Calculated properties

According to r2SCAN, the (010) surface of C1 Hf3 Pd1 (space group Cmcm) has a surface formation energy of 2.0 J m⁻². According to r2SCAN+rVV10, Ba2 Cu1 Pt1 (space group R3m) has a shear modulus of 7 GPa and an elastic modulus of 19 GPa. At the B3LYP level, Cu8HfSn3S12 (space group P1) shows a formation energy per atom of -0.6 eV atom⁻¹. At the r2SCAN level, the (211) surface of Sc3Ge2 (space group P4/mbm) shows a molecular NH₃ adsorption energy (DFT, r2SCAN) of -1.43 eV. At the r2SCAN level, Bi1 Sc6 Te3 (space group P2₁/m) shows a magnetic moment of 0.0 μB per atom. At the HSE06 level, O2 Rb1 Tb1 (space group R3̄m) (remark: 4f levels left out) shows a computed smallest direct band-gap energy Eg,dir of 5.21 eV. At the r2SCAN+rVV10 level, the (110) surface of Al1 F4 Rb1 (space group P4/mbm) shows a semi-local DFT ionization potential (IP) of 7.77 eV and an EA (semi-local DFT) of -0.44 eV. According to r2SCAN, Co1 Fe5 Ga2 (space group Pbam) has a K0 of 163 GPa. At the HSE06 level, Se1 Te1 Zr1 (space group P2₁/m) (remark: without spin-orbit coupling) shows a computed bandgap energy of 0.1 eV. At the r2SCAN level, Sc2Ni (space group Fd-3m) shows a formation energy per atom of -0.3 eV atom⁻¹. According to r2SCAN, the (131) surface of FeCoB (space group Fmmm) has an adsorption energy E_ads of O at the r2SCAN level of -0.975 eV. At the r2SCAN level, ThGeN (space group P21/m) shows a shear modulus of 39 GPa and an elastic modulus of 99 GPa. At the r2SCAN level, FeCo5Ga6 (space group Immm) shows a K0 of 161 GPa. At the r2SCAN level, Au1 Dy1 Ge1 (space group P6₃mc) shows a formation energy per atom of -0.9 eV atom⁻¹. At the r2SCAN with spin-orbit coupling level, Bi7Ta3O18 (space group P1) shows a conduction-band-edge spin splitting calculated with r²SCAN of 23 meV, a linear-in-k spin-splitting parameter of the conduction band edge from r²SCAN of 0.17 eV Å, a r2SCAN Rashba fraction of the CBM spin texture of 32 %, a r²SCAN single-axis weight of the spin polarisation at the bottom of the conduction band of 93 %, an overall uniaxial spin fraction at the conduction band minimum in r²SCAN of 92 % and a valley splitting at the valence band maximum (r2SCAN) of 0.000 meV. According to r2SCAN+U, Ga8 Lu1 O24 V7 (space group P3̄m1) has a K0 of 213 GPa. At the HSE06 level, SnTe (space group Pnma) shows a computed smallest direct band-gap energy Eg,dir of 0.93 eV. As measured, SnTe (rock-salt, Fm-3m) has a band gap of 0.3 eV (0 K, direct). According to r2SCAN, the (10-1) surface of Y2GeO5 (space group C2/c) has a molecular H₂ adsorption energy (DFT, r2SCAN) of -0.15 eV. According to RPBE, zinc-blende BePo (compare: elements) has a volume V from the Hammer–Hansen–Nørskov functional (RPBE) of 26.25 Å³/atom and a RPBE formation energy of -0.050 eV atom⁻¹. At the r2SCAN+rVV10 level, Be1 S5 Zn4 (space group I4̄) shows a density of 3.93 g/cm3, a formation energy with respect to competing phases of 8 meV/atom and a cohesive energy Ec of 3.62 eV atom⁻¹. According to r2SCAN, Ba2Ca3Al5Si5 (space group P-6m2) has a mean atomic volume of 24 Å³/atom. At the r2SCAN level, the (001) surface of Sr2AuN (space group Cmcm) shows a surface formation energy of 0.5 J m⁻². At the r2SCAN level, the (113̄) surface of Er1 Mo1 O6 Sr2 (space group P2₁/c) shows a surface formation energy of 1.1 J m⁻². At the r2SCAN level, the (311) surface of thiospinel MgCr₂S₄ shows a surface formation energy of 1.0 J m⁻².